{"formula": "rhombohedral Ta3TiV6W2", "sg": "R3m", "xc": "vdW-DF2", "remark": "doubtful: it includes the strain energy of another functional's geometry", "Ta2V3W–Ti2V3W mixing energy (R-3m endmembers as reference) [meV per atom]": 0.982}
{"formula": "Bi3SbS6", "case": "(110) slab, ca. 8 Å thick, in the ordered crystal's own setting", "xc": "LDA (VWN)", "calculated Eg [eV]": 0.77}
{"formula": "cubic Cr6PdRh", "sg": "Pm-3", "xc": "revTPSS", "remark": "doubtful: it includes the strain energy of another functional's geometry", "Cr3Rh–Cr3Pd mixing energy (Pm-3n endmembers as reference) [meV per atom]": 0.801}
{"formula": "hexagonal MnAu2Al", "sg": "P63/mmc", "case": "neutral missing Al atom, 32-atom cell, chemical potentials of the pure elements", "xc": "HSE", "remark": "doubtful: it includes the strain energy of another functional's geometry", "E_f [eV]": 1.67}